r2SCAN+D3(BJ) run on AlNbAs2Cl2 (space group P2/m, No. 10), at 2 GPa (remark: doubtful: the k-mesh, or the interpolation on it, may be too coarse) finished: density of states within about 0.2 eV of the Fermi level = 0.435 states/eV per atom